First-principles data

compound & symmetry & theory & result & lab value \\
\hline
CsCrF3 & P3121 & r2SCAN+U & largest local moment 3.09 Bohr magnetons; μ0M 0.56 T; energy gain of the FM state over the most stable alternative spin configuration 8 meV per magnetic atom & - \\
CuScS2 & P3m1 & r2SCAN+D3 & heat of formation -1.51 eV per atom & - \\
Mg2Zr7Pt & P4/mmm & r²SCAN & heat of formation -0.15 eV per atom & - \\
Ruddlesden-Popper Sr2ZrO4 & - & r²SCAN & first-stage gravimetric O2 release capacity 4.8 % & - \\
MnNb2O7 & C2/c & GGA-PBEsol & largest local moment 2.27 Bohr magnetons; μ0M 0.00 T; energy gain of the FM state over the most stable alternative spin configuration -24 meV per magnetic atom & - \\
TlI & F-43m & GGA-PBE & heat of formation -0.60 eV per atom & TlI (Cmcm): formation enthalpy = -123.8 kJ/mol (298 K) \\
Cr3N & P6_322 & GGA-PBEsol & heat of formation -0.37 eV per atom & - \\
Na2Nb4O11 & Cm & r²SCAN & heat of formation -2.79 eV per atom & - \\
double perovskite Ca2FeMoO6 & - & r2SCANh & band gap calculated with the r2SCANh hybrid functional 0.17 eV; minimum direct gap minus fundamental gap from r2SCANh 0.50 eV & - \\
K4Cu4Fe3S8 & I222 & r²SCAN & net spin moment 0.21 Bohr magnetons per atom & - \\
ordered K0.5Na0.5H & P4/mmm & r²SCAN & V/N 18.9 Å³/atom & - \\
TiAlSi2 & I4/mmm & GGA-PBE & V/N 14.4 Å³/atom & - \\